DFT results

PET-OMAD-S (machine-learned potential) predicts that a (1 1 0) slab of AlAg<sub>2</sub>Sc<sub>2</sub> in Cmmm, no. 65 (12.6 Å thick film) has a surface energy of 1.6 J/m2.
hybrid DFT (HSE06) gives a (1 0 0) slab of BiIn<sub>3</sub>Ba in I4mm, no. 107 (9.8 Å thick film) (remark: doubtful: the cells may differ in a second way, such as a distortion that only some of them made, so their differences needn't come from the stated change) a work function of 3.7 eV.
HISS gives a (0 1 0) slab of double perovskite IrCeSr<sub>2</sub>O<sub>6</sub> (5.8 Å thick film) (remark: doubtful: this k-mesh is coarse for a metal) an ionization potential of 5.3 eV.
hybrid DFT (HSE06) gives the S<sub>N</sub> defect (site 3 of 7) in W<sub>6</sub>V<sub>2</sub>CN<sub>7</sub> in P3m1, no. 156 (14.3% S substitution) a density of states within about 0.4 eV of the Fermi level of 0.335 states/eV per atom.
PET-OMat-S (machine-learned potential) predicts that the neutral Li<sub>i</sub> defect in Sn<sub>2</sub>GeSi in P-6m2, no. 187 (32-atom cell, μ<sub>i</sub> = μ<sub>i</sub>(pure element)) has a formation energy of -0.4 eV.
DFT-PBEsol gives a (11-20) slab of BiSc<sub>2</sub>Se in R3m, no. 160 (3.9 Å thick film) a surface energy of 0.8 J/m2.
hybrid DFT (HSE06) predicts that a (1 0 0) slab of Sc<sub>5</sub>SbTe<sub>4</sub> in I4/m, no. 87 (9.2 Å thick film) has a calculated band gap of 0.0 eV.
DFT (r2SCAN) gives a (1 0 1) slab of Zn<sub>2</sub>Rh<sub>2</sub>Y in P4/mbm, no. 127 (11.2 Å thick film) (remark: doubtful: the cell, or its vacuum, may be too small for this result) a surface energy of 1.2 J/m2.
hybrid DFT (HSE06) predicts that the Cs<sub>Fr</sub> defect in VFrTe<sub>2</sub> in C2/c, no. 15 (12.5% Cs substitution) has a calculated widest gap near the Fermi level of 0.580 eV, a calculated gap between filled and empty levels of 0.580 eV, a net spin moment of the cell of 16 μB and a largest spin moment on one atom of 2.155 μB.
DFT (r2SCAN) gives RuCo4Ga3 in P4/mmm a magnetic moment of 0.4 μB/atom.
DFT-PBEsol gives the Se<sub>Br</sub> defect in CdScCsBr<sub>6</sub> in P312, no. 149 (1 out of 18) a calculated widest gap near the Fermi level of 1.687 eV and a calculated gap between filled and empty levels of 0.701 eV.
In the lab, GeS2 (amorphous) shows a bulk modulus of 13.5 GPa. MACE-MPA-0+D3(BJ) (machine-learned potential) predicts that GeS2 in P42/nmc has a bulk modulus of 18 GPa.